DFT results

ZrVGe(001) surface (space group I4/mmm, #139), 21.6 Å thin film / vdW-DF-C09 / D(E) averaged from about 0.2 eV below to about 0.2 eV above EF: 0.637 states/eV per atom
CaAlF₆(001) surface (space group Fm3̄m, #225), 8.1 Å thin film / WC / D(E) averaged from about 0.2 eV below to about 0.2 eV above EF: 1.693 states/eV per atom
ScAu₈Ga₂(001) surface (space group C2/m, #12), 13.0 Å thin film / DFT (PBEsol) / D(E) averaged from about 0.2 eV below to about 0.2 eV above EF: 0.346 states/eV per atom
Sc₃Se(001) surface (space group Cmcm, #63), 4.2 Å thin film / DFT (PBEsol) / D(E) averaged from about 0.2 eV below to about 0.2 eV above EF: 1.675 states/eV per atom
FeCo₈Ni₃(101̄0) surface (space group P3̄1m, #162), 3.7 Å thin film / HSE06 hybrid DFT (remark: doubtful: the run may have ended in a false, metastable or unconverged electronic or spin state) / D(E) averaged from about 0.2 eV below to about 0.2 eV above EF: 0.214 states/eV per atom / spin polarization around the Fermi energy: -3.59 %
MoPd₈(100) surface (space group I4/mmm, #139), 8.2 Å thin film / TM / D(E) averaged from about 0.2 eV below to about 0.2 eV above EF: 1.224 states/eV per atom
NbRhAl₂(110) surface (space group P4/mmm, #123), 10.4 Å thin film / OFR2 / D(E) averaged from about 0.2 eV below to about 0.2 eV above EF: 0.569 states/eV per atom
Ca₃Zn₂As₄(010) surface (space group C2/m, #12), 8.2 Å thin film / DFT (PBEsol) / D(E) averaged from about 0.2 eV below to about 0.2 eV above EF: 0.223 states/eV per atom
V₂Se (space group P4/nmm, #129), 2D slab, 1-layer / HISS+SOC / D(E) averaged from about 0.2 eV below to about 0.2 eV above EF: 0.446 states/eV per atom
MnCoGe(101̄0) surface (space group P6₃/mmc, #194), 10.4 Å thin film / HSE06 hybrid DFT / D(E) averaged from about 0.2 eV below to about 0.2 eV above EF: 0.307 states/eV per atom / spin polarization around the Fermi energy: -4.31 % / maximum spin magnetic moment on a single atom: 3.831 Bohr magnetons
Hf₄C₂AsS(112̄0) surface (space group P6̄m2, #187), 8.4 Å thin film / optB88-vdW / D(E) averaged from about 0.2 eV below to about 0.2 eV above EF: 0.468 states/eV per atom
WSi₂C₃ (space group Imm2, #44) / HSE06 hybrid DFT / D(E) averaged from about 0.2 eV below to about 0.2 eV above EF: 0.237 states/eV per atom